crystal  symmetry  system  theory  result
monoclinic Tb₃GaTe₂  #12  -  r²SCAN+rVV10  V/N 28 Å³ per atom
tetragonal Nb₄ReAl₃  #140  -  r2SCAN meta-GGA  net magnetization 0.0 μB/atom
hexagonal Dy₂InTe  #194  -  r2SCAN meta-GGA  bulk modulus B 57 GPa
orthorhombic RbFe₂Se₃  #63  -  r2SCAN meta-GGA  maximum local magnetic moment 3.21 Bohr magnetons; volume magnetization μ0M 0.00 T; energy advantage of parallel spin alignment over the best alternative arrangement -458 meV per magnetic atom
monoclinic Mg₅CdS₆  #12  -  r2SCAN meta-GGA  energy of the next band above the CBM at the same k-point, relative to the CBM 2.20 eV; minimum energy spacing between the highest and second-highest valence bands near the band edge 0.41 eV; hole effective mass in the lightest direction 0.33 mₑ; largest principal effective mass of holes 2.29 mₑ; splitting between the spin-up and spin-down valence band maxima 0.00 eV; energy separation to the next band at the valence band maximum 0.52 eV
tetragonal ZrNb₂N(110) surface  #129  -  r2SCAN meta-GGA  WF 3.8 eV
hexagonal Ga₃AlSe₄  #186  -  r²SCAN+D4  shear elastic modulus 19 GPa; Young's modulus of elasticity 46 GPa
rhombohedral Hf₆InN(0001) surface  #148  -  r2SCAN meta-GGA  WF 4.3 eV
cubic ScMnPt₆  #225  -  r2SCAN meta-GGA  ΔEf -0.8 eV/atom
monoclinic Na₂Zr₄(NO₄)(PO₄)₅  #5  NM calculation  HSE06 hybrid DFT  calculated minimum direct band gap 5.89 eV; density 3.20 g/cm^3
orthorhombic CaCTeO₅  #61  -  r2SCAN meta-GGA  shear elastic modulus 33 GPa; Young's modulus of elasticity 83 GPa
famatinite-type Cu₃AsSe₄(111) surface  -  -  r²SCAN+rVV10  surface formation energy 0.5 J m-2